Relaxed structures from a DFT study of As substituting for Si at the coincidence interface of tetragonal MoSi2(110) with Ru(0001)

They can include metastable forms and reference structures, such as a clean host or a free molecule. Learned potentials proposed many of the starting structures, and made any amorphous part.

A periodic cell (AsMo42Ru76Si83), relaxed in r2SCAN with the first 40 atoms held:
202
Lattice="11.2827 3.9183 0 2.2264 11.755 0 -0.1415 0.4858 22.0889" pbc="T T T"
Ru 4.517 6.763 18.339
Ru 7.718 11.385 18.328
Ru 2.118 11.882 18.348
Ru 8.414 4.146 18.404
Ru 5.794 4.339 18.433
Ru 3.049 4.601 18.406
Ru 10.044 6.391 18.44
Ru 10.327 11.201 18.42
Ru 9.198 13.716 18.431
Ru 4.152 2.087 18.53
Ru 1.459 2.294 18.458
Ru 1.868 7.049 18.457
Ru 11.603 8.72 18.48
Ru 8.821 8.961 18.473
Ru 7.291 6.722 18.571
Ru 6.128 9.218 18.63
Ru 3.401 9.275 18.559
Ru 4.854 11.588 18.589
Ru 11.992 13.379 18.613
Si 0.218 2.161 20.59
Si 4.746 4.825 20.564
Si 9.343 4.796 20.554
Si 2.537 6.048 20.6
Si 4.74 10 20.601
Si 9.266 10.03 20.606
Si 9.257 12.56 20.561
Mo 2.497 3.477 20.746
Mo 4.809 7.426 20.72
Si 2.464 8.647 20.668
Si 7.117 8.63 20.689
Mo 2.495 11.251 20.725
Mo 6.958 11.342 20.727
Mo 11.532 11.267 20.733
Si 4.717 12.712 20.682
Si 4.84 2.19 20.785
Mo 7.038 3.479 20.784
Si 7.064 5.976 20.786
Mo 9.29 7.379 20.767
Si 11.446 14.008 20.783
Si 11.501 8.676 20.881
Si 3.795 6.26 0.834
Si 6.02 10.171 0.841
Si 3.751 11.461 0.847
Si 8.26 11.472 0.841
Si 1.523 2.33 0.869
Si 6.066 2.343 0.898
Si 3.781 3.635 0.858
Si 8.307 3.632 0.866
Mo 1.534 4.947 0.883
Mo 6.034 4.949 0.888
Mo 10.565 4.935 0.891
Si 8.31 6.249 0.882
Si 1.506 7.547 0.861
Si 10.521 7.54 0.916
Si 6.036 7.559 0.858
Mo 3.776 8.854 0.867
Mo 8.279 8.874 0.872
Si 10.545 10.171 0.857
Mo 6.004 12.785 0.876
Mo 10.533 12.76 0.881
Si 12.808 14.083 0.874
Si 0.389 1.666 3.13
Mo 2.653 2.986 3.139
Mo 7.174 2.984 3.142
Si 4.921 4.296 3.134
Si 9.444 4.295 3.133
Si 2.639 5.59 3.131
Si 7.153 5.59 3.128
Mo 4.907 6.904 3.129
Mo 9.418 6.904 3.144
Si 2.656 8.216 3.116
Si 7.168 8.22 3.121
Si 11.69 8.215 3.134
Si 4.887 9.509 3.119
Si 9.401 9.513 3.127
Mo 2.636 10.816 3.138
Mo 7.148 10.823 3.134
Mo 11.669 10.817 3.136
Si 4.897 12.132 3.132
Si 9.413 12.13 3.131
Si 7.127 13.426 3.134
Si 11.648 13.422 3.124
Si 3.798 6.265 5.334
Si 1.538 2.338 5.406
Si 6.058 2.34 5.402
Si 3.771 3.623 5.398
Si 8.293 3.634 5.398
Mo 1.522 4.946 5.396
Mo 6.033 4.945 5.394
Mo 10.557 4.943 5.396
Si 8.303 6.251 5.399
Si 10.534 7.544 5.399
Si 1.497 7.559 5.379
Si 6.015 7.55 5.394
Mo 3.766 8.86 5.392
Mo 8.287 8.861 5.384
Si 6.033 10.18 5.397
Si 10.552 10.176 5.398
Si 3.752 11.47 5.396
Si 8.261 11.469 5.395
Mo 6.012 12.784 5.394
Mo 10.53 12.781 5.39
Si 12.803 14.097 5.393
Mo 7.177 2.999 7.649
Mo 4.897 6.904 7.641
Si 7.18 8.224 7.614
Si 9.389 9.52 7.648
Mo 7.138 10.83 7.639
Mo 11.671 10.815 7.637
Si 11.637 13.422 7.634
Si 0.403 1.673 7.689
Mo 2.646 2.995 7.658
Si 4.96 4.264 7.669
Si 9.443 4.293 7.689
As 2.628 5.589 7.694
Si 7.158 5.597 7.672
Mo 9.419 6.887 7.658
Si 11.619 8.177 7.671
Si 2.634 8.268 7.667
Si 4.903 9.515 7.661
Mo 2.644 10.825 7.655
Si 4.897 12.137 7.683
Si 9.393 12.133 7.664
Si 7.122 13.43 7.656
Si 6.062 7.577 9.741
Mo 8.274 8.874 9.85
Si 10.501 10.278 9.842
Mo 10.526 12.768 9.834
Si 8.348 13.992 9.842
Si 12.72 14.068 9.841
Mo 1.478 4.905 9.886
Mo 10.603 4.911 9.89
Mo 6.029 4.982 9.884
Si 10.44 7.618 9.944
Mo 3.778 8.856 9.869
Si 3.792 11.376 9.943
Mo 6.013 12.837 9.892
Si 1.54 2.329 10.029
Si 3.824 3.683 9.975
Si 8.294 6.217 10.024
Si 6.061 10.173 10.043
Si 8.305 3.692 10.069
Si 3.771 6.305 10.117
Si 1.54 7.51 10.082
Si 8.219 11.45 10.068
Ru 5.572 2.862 12.011
Ru 11.436 7.034 11.998
Ru 3.638 12.489 12.037
Ru 2.876 3.048 12.063
Ru 5.956 7.516 12.145
Ru 10.269 9.519 12.05
Ru 2.124 10.235 12.097
Ru 7.228 5.042 12.208
Ru 4.426 5.265 12.198
Ru 8.734 7.285 12.152
Ru 3.23 7.73 12.227
Ru 7.516 9.849 12.184
Ru 4.815 10.027 12.166
Ru 11.762 11.902 12.193
Ru 9.144 12.098 12.216
Ru 10.589 14.284 12.191
Ru 9.845 4.855 12.291
Ru 1.761 5.556 12.279
Ru 6.384 12.196 12.269
Ru 4.203 2.098 14.243
Ru 7.299 6.665 14.248
Ru 11.575 8.692 14.237
Ru 6.091 9.115 14.249
Ru 10.388 11.119 14.238
Ru 2.185 11.799 14.244
Ru 1.483 2.313 14.255
Ru 8.457 4.144 14.344
Ru 5.786 4.362 14.287
Ru 3 4.551 14.271
Ru 10.051 6.468 14.258
Ru 4.568 6.848 14.258
Ru 1.823 7.086 14.342
Ru 8.835 8.906 14.271
Ru 3.379 9.336 14.285
Ru 7.657 11.373 14.329
Ru 4.899 11.599 14.272
Ru 11.958 13.459 14.256
Ru 9.144 13.699 14.25
Ru 2.899 2.99 16.348
Ru 9.902 4.871 16.292
Ru 4.453 5.234 16.281
Ru 11.78 11.875 16.347
Ru 9.104 12.098 16.279
Ru 5.601 2.78 16.37
Ru 7.172 5.123 16.388
Ru 1.708 5.48 16.377
Ru 11.468 7.126 16.375
Ru 8.724 7.337 16.354
Ru 5.987 7.552 16.389
Ru 3.27 7.773 16.358
Ru 10.259 9.578 16.378
Ru 7.507 9.774 16.363
Ru 4.794 10.012 16.372
Ru 2.072 10.225 16.38
Ru 6.317 12.279 16.379
Ru 3.605 12.48 16.351
Ru 10.643 14.297 16.374

A periodic cell (AsMo42Ru76Si83), relaxed in r2SCAN with the first 40 atoms held:
202
Lattice="11.2827 3.9183 0 2.2264 11.755 0 -0.1415 0.4858 22.0889" pbc="T T T"
Ru 4.517 6.763 18.339
Ru 7.718 11.385 18.328
Ru 2.118 11.882 18.348
Ru 8.414 4.146 18.404
Ru 5.794 4.339 18.433
Ru 3.049 4.601 18.406
Ru 10.044 6.391 18.44
Ru 10.327 11.201 18.42
Ru 9.198 13.716 18.431
Ru 4.152 2.087 18.53
Ru 1.459 2.294 18.458
Ru 1.868 7.049 18.457
Ru 11.603 8.72 18.48
Ru 8.821 8.961 18.473
Ru 7.291 6.722 18.571
Ru 6.128 9.218 18.63
Ru 3.401 9.275 18.559
Ru 4.854 11.588 18.589
Ru 11.992 13.379 18.613
Si 0.218 2.161 20.59
Si 4.746 4.825 20.564
Si 9.343 4.796 20.554
Si 2.537 6.048 20.6
Si 4.74 10 20.601
Si 9.266 10.03 20.606
Si 9.257 12.56 20.561
Mo 2.497 3.477 20.746
Mo 4.809 7.426 20.72
Si 2.464 8.647 20.668
Si 7.117 8.63 20.689
Mo 2.495 11.251 20.725
Mo 6.958 11.342 20.727
Mo 11.532 11.267 20.733
Si 4.717 12.712 20.682
Si 4.84 2.19 20.785
Mo 7.038 3.479 20.784
Si 7.064 5.976 20.786
Mo 9.29 7.379 20.767
Si 11.446 14.008 20.783
Si 11.501 8.676 20.881
Si 3.797 6.257 0.834
Si 6.021 10.168 0.84
Si 3.752 11.459 0.846
Si 8.261 11.469 0.84
Si 1.525 2.328 0.869
Si 6.067 2.34 0.898
Si 3.782 3.633 0.859
Si 8.308 3.63 0.866
Mo 1.535 4.945 0.883
Mo 6.035 4.946 0.89
Mo 10.566 4.932 0.891
Si 8.311 6.246 0.883
Si 1.508 7.544 0.86
Si 10.523 7.537 0.917
Si 6.036 7.554 0.861
Mo 3.778 8.851 0.868
Mo 8.279 8.871 0.872
Si 10.544 10.167 0.853
Mo 6.006 12.782 0.876
Mo 10.534 12.757 0.879
Si 12.81 14.08 0.873
Si 0.392 1.661 3.13
Mo 2.657 2.98 3.14
Mo 7.178 2.977 3.142
Si 4.923 4.291 3.138
Si 9.445 4.29 3.133
Si 2.645 5.584 3.134
Si 7.154 5.584 3.13
Mo 4.906 6.899 3.136
Mo 9.421 6.899 3.145
Si 2.662 8.211 3.113
Si 7.17 8.214 3.122
Si 11.694 8.21 3.136
Si 4.891 9.504 3.115
Si 9.403 9.507 3.126
Mo 2.64 10.81 3.137
Mo 7.151 10.818 3.134
Mo 11.667 10.811 3.129
Si 4.9 12.127 3.132
Si 9.414 12.125 3.129
Si 7.129 13.422 3.134
Si 11.649 13.417 3.12
Si 1.489 7.53 5.332
Si 1.54 2.329 5.406
Si 6.059 2.335 5.404
Si 3.771 3.62 5.407
Si 8.293 3.629 5.397
Mo 1.525 4.938 5.394
Mo 6.04 4.938 5.394
Mo 10.561 4.934 5.398
Si 3.791 6.236 5.377
Si 8.307 6.245 5.4
Si 6.016 7.539 5.39
Si 10.541 7.537 5.404
Mo 3.768 8.852 5.396
Mo 8.289 8.852 5.384
Si 6.04 10.173 5.393
Si 10.553 10.165 5.4
Si 3.755 11.462 5.396
Si 8.266 11.463 5.394
Mo 6.016 12.774 5.394
Mo 10.537 12.775 5.39
Si 12.802 14.095 5.385
Mo 4.892 6.89 7.647
Si 7.195 8.211 7.616
Si 9.403 9.505 7.645
Mo 7.153 10.824 7.641
Mo 11.668 10.8 7.629
Si 11.6 13.448 7.637
Si 0.409 1.67 7.689
Mo 2.652 2.974 7.66
Mo 7.171 2.997 7.65
Si 4.923 4.287 7.669
Si 9.449 4.29 7.688
Si 2.641 5.52 7.69
Si 7.169 5.583 7.673
Mo 9.432 6.881 7.655
As 2.646 8.198 7.667
Si 11.671 8.197 7.664
Si 4.954 9.535 7.67
Mo 2.649 10.803 7.658
Si 4.904 12.133 7.686
Si 9.405 12.118 7.665
Si 7.13 13.427 7.659
Si 6.072 7.558 9.75
Mo 8.284 8.861 9.848
Si 10.51 10.254 9.825
Mo 10.538 12.753 9.837
Si 8.356 13.981 9.847
Mo 1.482 4.897 9.889
Mo 10.608 4.901 9.888
Mo 6.039 4.971 9.882
Si 10.451 7.61 9.929
Mo 3.783 8.84 9.868
Mo 6.019 12.825 9.895
Si 12.715 14.066 9.856
Si 1.545 2.322 10.026
Si 3.828 3.671 9.96
Si 8.303 6.21 10.027
Si 3.754 6.266 10.041
Si 6.07 10.16 10.05
Si 3.797 11.365 9.951
Si 8.308 3.687 10.068
Si 8.228 11.437 10.071
Si 1.534 7.472 10.154
Ru 5.569 2.865 12.008
Ru 11.434 7.037 11.988
Ru 3.637 12.492 12.039
Ru 2.873 3.054 12.059
Ru 10.264 9.53 12.053
Ru 2.122 10.241 12.104
Ru 7.226 5.049 12.207
Ru 4.414 5.279 12.171
Ru 8.732 7.291 12.154
Ru 5.951 7.529 12.15
Ru 3.234 7.732 12.222
Ru 7.516 9.853 12.184
Ru 4.813 10.035 12.165
Ru 11.752 11.913 12.219
Ru 9.139 12.103 12.217
Ru 10.588 14.289 12.191
Ru 9.841 4.862 12.289
Ru 1.754 5.564 12.28
Ru 6.382 12.202 12.275
Ru 4.202 2.103 14.244
Ru 7.297 6.668 14.248
Ru 11.571 8.695 14.236
Ru 6.09 9.121 14.249
Ru 10.38 11.122 14.245
Ru 2.182 11.806 14.245
Ru 1.483 2.317 14.253
Ru 8.454 4.149 14.343
Ru 5.779 4.368 14.28
Ru 3.002 4.556 14.266
Ru 10.051 6.472 14.258
Ru 4.566 6.846 14.254
Ru 1.823 7.09 14.345
Ru 8.835 8.908 14.272
Ru 3.377 9.336 14.281
Ru 7.654 11.376 14.332
Ru 4.896 11.602 14.274
Ru 11.956 13.468 14.263
Ru 9.141 13.704 14.251
Ru 2.897 2.994 16.347
Ru 9.9 4.873 16.292
Ru 4.451 5.236 16.28
Ru 11.779 11.877 16.348
Ru 9.101 12.102 16.281
Ru 5.599 2.784 16.369
Ru 7.169 5.125 16.386
Ru 1.708 5.481 16.376
Ru 11.467 7.128 16.375
Ru 8.724 7.339 16.354
Ru 5.985 7.553 16.387
Ru 3.271 7.774 16.358
Ru 10.258 9.579 16.379
Ru 7.506 9.775 16.363
Ru 4.792 10.013 16.372
Ru 2.073 10.227 16.381
Ru 6.316 12.281 16.38
Ru 3.604 12.484 16.35
Ru 10.641 14.301 16.375

A periodic cell (AsMo42Ru76Si83), relaxed in r2SCAN with the first 40 atoms held:
202
Lattice="11.2827 3.9183 0 2.2264 11.755 0 -0.1415 0.4858 22.0889" pbc="T T T"
Ru 4.517 6.763 18.339
Ru 7.718 11.385 18.328
Ru 2.118 11.882 18.348
Ru 8.414 4.146 18.404
Ru 5.794 4.339 18.433
Ru 3.049 4.601 18.406
Ru 10.044 6.391 18.44
Ru 10.327 11.201 18.42
Ru 9.198 13.716 18.431
Ru 4.152 2.087 18.53
Ru 1.459 2.294 18.458
Ru 1.868 7.049 18.457
Ru 11.603 8.72 18.48
Ru 8.821 8.961 18.473
Ru 7.291 6.722 18.571
Ru 6.128 9.218 18.63
Ru 3.401 9.275 18.559
Ru 4.854 11.588 18.589
Ru 11.992 13.379 18.613
Si 0.218 2.161 20.59
Si 4.746 4.825 20.564
Si 9.343 4.796 20.554
Si 2.537 6.048 20.6
Si 4.74 10 20.601
Si 9.266 10.03 20.606
Si 9.257 12.56 20.561
Mo 2.497 3.477 20.746
Mo 4.809 7.426 20.72
Si 2.464 8.647 20.668
Si 7.117 8.63 20.689
Mo 2.495 11.251 20.725
Mo 6.958 11.342 20.727
Mo 11.532 11.267 20.733
Si 4.717 12.712 20.682
Si 4.84 2.19 20.785
Mo 7.038 3.479 20.784
Si 7.064 5.976 20.786
Mo 9.29 7.379 20.767
Si 11.446 14.008 20.783
Si 11.501 8.676 20.881
Si 3.791 6.262 0.835
Si 6.016 10.173 0.839
Si 3.747 11.464 0.847
Si 8.257 11.474 0.841
Si 1.52 2.333 0.87
Si 6.062 2.345 0.898
Si 3.777 3.638 0.86
Si 8.304 3.635 0.867
Mo 10.561 4.937 0.889
Mo 1.531 4.95 0.882
Mo 6.031 4.95 0.888
Si 8.306 6.251 0.882
Si 1.503 7.549 0.861
Si 10.518 7.542 0.917
Si 6.031 7.559 0.862
Mo 3.772 8.855 0.866
Mo 8.275 8.876 0.871
Si 10.541 10.173 0.857
Mo 6.001 12.787 0.875
Mo 10.529 12.762 0.878
Si 12.805 14.085 0.874
Si 0.383 1.671 3.13
Mo 2.648 2.99 3.138
Mo 7.168 2.988 3.14
Si 4.912 4.301 3.138
Si 9.436 4.299 3.132
Si 2.636 5.596 3.137
Si 7.144 5.594 3.13
Mo 4.897 6.907 3.134
Mo 9.411 6.908 3.143
Si 2.65 8.218 3.116
Si 7.16 8.223 3.12
Si 11.686 8.22 3.136
Si 4.88 9.513 3.115
Si 9.394 9.516 3.125
Mo 2.63 10.821 3.135
Mo 7.141 10.827 3.131
Mo 11.661 10.823 3.134
Si 4.89 12.137 3.131
Si 9.405 12.135 3.129
Si 7.12 13.432 3.134
Si 11.641 13.426 3.123
Si 1.527 2.346 5.405
Si 6.047 2.35 5.403
Si 3.756 3.638 5.406
Si 8.281 3.641 5.396
Mo 10.548 4.947 5.396
Mo 1.508 4.951 5.392
Mo 6.026 4.953 5.393
Si 3.772 6.26 5.385
Si 8.294 6.258 5.399
Si 1.489 7.553 5.378
Si 6.002 7.554 5.387
Si 10.528 7.551 5.402
Mo 3.759 8.869 5.384
Mo 8.274 8.866 5.381
Si 6.023 10.186 5.395
Si 10.541 10.18 5.39
Si 3.742 11.477 5.394
Si 8.25 11.476 5.391
Mo 6.002 12.791 5.392
Mo 10.52 12.787 5.387
Si 12.793 14.101 5.389
Mo 7.16 3.011 7.648
Mo 4.873 6.907 7.649
Si 2.646 8.229 7.606
Si 7.166 8.229 7.611
Si 9.373 9.518 7.627
Mo 7.125 10.836 7.635
Mo 11.651 10.824 7.633
Si 11.624 13.435 7.629
Si 0.392 1.687 7.684
Mo 2.632 3.003 7.664
Si 4.904 4.304 7.666
Si 9.43 4.306 7.684
Si 2.617 5.588 7.684
Si 7.148 5.601 7.67
Mo 9.414 6.903 7.653
Si 11.657 8.216 7.666
Si 4.888 9.527 7.661
Mo 2.63 10.822 7.656
Si 4.884 12.149 7.678
Si 9.38 12.142 7.658
Si 7.109 13.444 7.651
Si 6.043 7.588 9.748
Mo 8.253 8.876 9.849
Si 10.405 10.271 9.8
Mo 10.504 12.781 9.831
Si 8.323 14.009 9.831
Si 12.684 14.151 9.849
Mo 1.456 4.93 9.894
Mo 10.588 4.94 9.884
Mo 6.028 4.979 9.884
Si 10.433 7.629 9.937
Mo 3.762 8.863 9.869
Si 3.78 11.38 9.938
Mo 5.996 12.843 9.889
Si 1.532 2.336 10.023
Si 3.799 3.693 9.955
Si 8.281 6.23 10.013
Si 3.793 6.267 10.036
As 1.516 7.514 10.039
Si 6.045 10.177 10.036
Si 8.287 3.707 10.072
Si 8.185 11.471 10.085
Ru 5.582 2.859 12.02
Ru 11.446 7.041 11.987
Ru 10.284 9.522 12.02
Ru 3.644 12.491 12.027
Ru 2.886 3.049 12.065
Ru 8.744 7.282 12.145
Ru 2.128 10.231 12.096
Ru 7.236 5.041 12.207
Ru 4.42 5.272 12.18
Ru 5.971 7.513 12.152
Ru 3.261 7.722 12.241
Ru 7.519 9.845 12.185
Ru 4.819 10.022 12.163
Ru 11.774 11.898 12.206
Ru 9.152 12.099 12.217
Ru 10.597 14.284 12.191
Ru 9.855 4.85 12.292
Ru 1.768 5.535 12.308
Ru 6.39 12.193 12.265
Ru 4.208 2.096 14.24
Ru 7.31 6.663 14.248
Ru 11.572 8.692 14.244
Ru 6.095 9.115 14.249
Ru 10.392 11.116 14.237
Ru 2.193 11.798 14.245
Ru 9.15 13.699 14.249
Ru 1.489 2.313 14.253
Ru 8.462 4.143 14.344
Ru 5.787 4.363 14.282
Ru 3.013 4.546 14.276
Ru 10.057 6.468 14.256
Ru 4.577 6.843 14.259
Ru 1.832 7.086 14.346
Ru 8.845 8.905 14.265
Ru 3.383 9.335 14.285
Ru 7.663 11.372 14.327
Ru 4.902 11.598 14.268
Ru 11.961 13.458 14.257
Ru 2.902 2.987 16.349
Ru 9.905 4.87 16.291
Ru 4.458 5.233 16.283
Ru 11.782 11.876 16.348
Ru 9.107 12.098 16.278
Ru 5.603 2.78 16.369
Ru 7.175 5.122 16.386
Ru 1.711 5.478 16.378
Ru 11.47 7.125 16.376
Ru 8.728 7.337 16.354
Ru 5.992 7.551 16.388
Ru 3.276 7.773 16.36
Ru 10.26 9.578 16.381
Ru 7.511 9.773 16.362
Ru 4.796 10.012 16.371
Ru 2.075 10.224 16.382
Ru 6.321 12.278 16.378
Ru 3.609 12.48 16.35
Ru 10.646 14.296 16.375

A periodic cell (AsMo42Ru76Si83), relaxed in r2SCAN with the first 40 atoms held:
202
Lattice="11.2827 3.9183 0 2.2264 11.755 0 -0.1415 0.4858 22.0889" pbc="T T T"
Ru 4.517 6.763 18.339
Ru 7.718 11.385 18.328
Ru 2.118 11.882 18.348
Ru 8.414 4.146 18.404
Ru 5.794 4.339 18.433
Ru 3.049 4.601 18.406
Ru 10.044 6.391 18.44
Ru 10.327 11.201 18.42
Ru 9.198 13.716 18.431
Ru 4.152 2.087 18.53
Ru 1.459 2.294 18.458
Ru 1.868 7.049 18.457
Ru 11.603 8.72 18.48
Ru 8.821 8.961 18.473
Ru 7.291 6.722 18.571
Ru 6.128 9.218 18.63
Ru 3.401 9.275 18.559
Ru 4.854 11.588 18.589
Ru 11.992 13.379 18.613
Si 0.218 2.161 20.59
Si 4.746 4.825 20.564
Si 9.343 4.796 20.554
Si 2.537 6.048 20.6
Si 4.74 10 20.601
Si 9.266 10.03 20.606
Si 9.257 12.56 20.561
Mo 2.497 3.477 20.746
Mo 4.809 7.426 20.72
Si 2.464 8.647 20.668
Si 7.117 8.63 20.689
Mo 2.495 11.251 20.725
Mo 6.958 11.342 20.727
Mo 11.532 11.267 20.733
Si 4.717 12.712 20.682
Si 4.84 2.19 20.785
Mo 7.038 3.479 20.784
Si 7.064 5.976 20.786
Mo 9.29 7.379 20.767
Si 11.446 14.008 20.783
Si 11.501 8.676 20.881
Si 3.796 6.26 0.836
Si 6.02 10.169 0.842
Si 3.752 11.46 0.847
Si 8.262 11.471 0.842
Si 1.525 2.33 0.869
Si 6.067 2.342 0.898
Si 3.783 3.635 0.859
Si 8.308 3.631 0.865
Mo 1.536 4.947 0.882
Mo 6.036 4.948 0.888
Mo 10.566 4.934 0.888
Si 8.31 6.249 0.882
Si 1.508 7.546 0.862
Si 10.523 7.54 0.917
Si 6.035 7.557 0.863
Mo 3.777 8.852 0.867
Mo 8.279 8.873 0.872
Si 10.546 10.17 0.859
Mo 6.006 12.784 0.875
Mo 10.534 12.759 0.879
Si 12.809 14.081 0.874
Si 0.392 1.665 3.127
Mo 2.658 2.984 3.136
Mo 7.177 2.981 3.14
Si 4.922 4.296 3.137
Si 9.444 4.291 3.126
Si 2.645 5.591 3.138
Si 7.154 5.588 3.13
Mo 4.906 6.901 3.136
Mo 9.421 6.902 3.143
Si 2.659 8.212 3.121
Si 7.17 8.218 3.123
Si 11.696 8.216 3.137
Si 4.888 9.506 3.121
Si 9.404 9.511 3.128
Mo 2.638 10.815 3.135
Mo 7.151 10.821 3.134
Mo 11.671 10.817 3.136
Si 4.9 12.13 3.13
Si 9.415 12.128 3.131
Si 7.13 13.425 3.133
Si 11.651 13.419 3.125
Si 1.546 2.338 5.394
Si 6.061 2.341 5.402
Si 3.774 3.632 5.403
Si 8.294 3.631 5.395
Mo 1.523 4.943 5.391
Mo 6.042 4.944 5.392
Mo 10.558 4.938 5.389
Si 3.785 6.253 5.388
Si 8.307 6.25 5.4
Si 1.507 7.546 5.39
Si 6.015 7.546 5.389
Si 10.54 7.545 5.4
Mo 3.77 8.86 5.393
Mo 8.291 8.858 5.387
Si 6.037 10.177 5.398
Si 10.557 10.174 5.398
Si 3.756 11.464 5.391
Si 8.265 11.467 5.396
Mo 6.016 12.781 5.391
Mo 10.534 12.779 5.389
Si 12.807 14.089 5.394
Si 0.39 1.661 7.614
Mo 2.657 2.991 7.644
Mo 7.177 3 7.649
Mo 4.894 6.895 7.648
Si 7.186 8.222 7.613
Si 9.401 9.514 7.65
Mo 7.144 10.828 7.642
Mo 11.677 10.812 7.644
Si 11.644 13.417 7.631
Si 4.924 4.296 7.665
Si 9.443 4.288 7.687
Si 2.635 5.582 7.69
Si 7.166 5.593 7.666
Mo 9.437 6.888 7.661
Si 2.646 8.204 7.669
Si 11.673 8.211 7.655
Si 4.902 9.51 7.662
Mo 2.648 10.816 7.659
Si 4.906 12.128 7.673
Si 9.403 12.129 7.662
Si 7.129 13.435 7.651
Si 6.071 7.57 9.745
Mo 8.27 8.88 9.848
Si 10.514 10.275 9.844
Mo 10.532 12.767 9.836
Si 8.356 13.988 9.84
Si 12.722 14.064 9.839
Mo 1.487 4.89 9.889
Mo 10.61 4.91 9.881
Mo 6.055 4.985 9.882
Mo 3.787 8.836 9.874
Mo 6.012 12.839 9.884
As 1.544 2.327 10.006
Si 3.881 3.705 9.982
Si 8.306 6.215 10.019
Si 3.752 6.279 10.023
Si 10.411 7.651 9.962
Si 6.064 10.17 10.04
Si 3.788 11.322 9.976
Si 8.314 3.689 10.071
Si 1.541 7.505 10.066
Si 8.229 11.446 10.065
Ru 5.563 2.866 12.002
Ru 11.407 7.035 12.026
Ru 2.881 3.057 12.072
Ru 5.949 7.524 12.146
Ru 10.262 9.52 12.053
Ru 2.12 10.236 12.097
Ru 3.621 12.467 12.076
Ru 7.225 5.043 12.208
Ru 4.41 5.282 12.164
Ru 8.724 7.284 12.152
Ru 3.225 7.725 12.219
Ru 7.513 9.85 12.185
Ru 4.815 10.027 12.168
Ru 11.76 11.902 12.189
Ru 9.139 12.1 12.216
Ru 10.584 14.284 12.193
Ru 9.834 4.85 12.285
Ru 1.752 5.569 12.273
Ru 6.384 12.197 12.263
Ru 4.201 2.099 14.24
Ru 7.294 6.665 14.25
Ru 11.572 8.692 14.234
Ru 10.385 11.122 14.238
Ru 2.178 11.799 14.245
Ru 1.482 2.315 14.264
Ru 8.453 4.144 14.345
Ru 5.776 4.367 14.278
Ru 3 4.556 14.262
Ru 10.045 6.467 14.257
Ru 4.563 6.846 14.251
Ru 1.82 7.088 14.344
Ru 8.831 8.907 14.272
Ru 6.09 9.117 14.251
Ru 3.375 9.331 14.28
Ru 7.654 11.374 14.33
Ru 4.9 11.598 14.274
Ru 11.953 13.457 14.256
Ru 9.139 13.701 14.251
Ru 2.899 2.994 16.348
Ru 9.898 4.871 16.293
Ru 4.45 5.236 16.278
Ru 11.778 11.875 16.347
Ru 9.102 12.099 16.279
Ru 5.599 2.783 16.369
Ru 7.168 5.122 16.386
Ru 1.708 5.48 16.376
Ru 11.464 7.127 16.377
Ru 8.722 7.337 16.353
Ru 5.984 7.552 16.388
Ru 3.269 7.771 16.357
Ru 10.258 9.579 16.377
Ru 7.505 9.775 16.364
Ru 4.792 10.012 16.371
Ru 2.07 10.224 16.379
Ru 6.317 12.28 16.38
Ru 3.604 12.479 16.352
Ru 10.641 14.297 16.374
